Simulation summary

In2C3N6 (C2/m, monoclinic) (under uniaxial strain of +3% in the [100] direction) was studied in r2SCAN+D4, where its theoretical direct band gap equals 1.750 eV.
SbSO3F (P21/m, monoclinic) was studied in SevenNet-l3i5 (machine-learned potential), where its cell volume per atom equals 17.2 Å³/atom.
Nb4N5 (I4/m) (+1.5% uniaxial strain along [100]) was studied in BLYP, where its DOS within ~0.2 eV of EF equals 0.239 states/eV per atom.
Within PET-OMAD-S (machine-learned potential), BeCd2ZnTe4 (R3m) is found to have a K0 of 45 GPa.
Au2Ni3AgIn2 (C222, orthorhombic) was studied in DFT-r2SCAN, where its cell volume per atom equals 15.4 Å³/atom.
Within DFT-HSE06, NbRuSi (P-6m2, hexagonal) (+3% equibiaxial strain in (10-10)) is found to have a cell volume per atom of 15.1 Å³/atom.
Pb2CdS2Se (Cm) was studied in DFT (LDA), where its directional harmonic mean hole mass ⟨1/mh*⟩⁻¹ equals 0.396 m_e.
Within r2SCAN+rVV10, Y2NiZnC (P4/mmm) is found to have a DOS within ~0.2 eV of EF of 0.774 states/eV per atom.
Within WC, CuGa3Sb2Te2 (P-4m2, tetragonal) (remark: doubtful: it includes the strain energy of another functional's geometry) is found to have an E_f of -0.13 eV atom⁻¹.
Within DFT-r2SCAN, AcSBr (P4/nmm, tetragonal) (under uniaxial strain of -2.4% in the [001] direction) is found to have an average strain perpendicular to the loading direction of 0.510 %.
TiFe2Pb (Fm-3m, cubic) was studied in RPA@r2SCAN, where its E_f equals 0.07 eV atom⁻¹.
Within DFT-PBEsol, B6P2AsSb3 (P3m1, trigonal) is found to have an elastic stiffness constant C44 of 87.33 GPa, a VRH Poisson's ratio of 0.181, a Vickers hardness (empirical model) of 15.35 GPa, a polycrystalline longitudinal sound velocity of 7.052 km/s, a polycrystalline transverse sound velocity of 4.401 km/s and a Debye temperature from elastic constants of 586.0 K.